Simulation summary

ωB97M-V//r2SCAN+rVV10 run on N₂O on the pristine bixbyite Y₂O₃ (111) surface, 0.52 intact molecules per nm² finished: electronic adsorption energy ΔE_ads, exothermic negative = -0.64 eV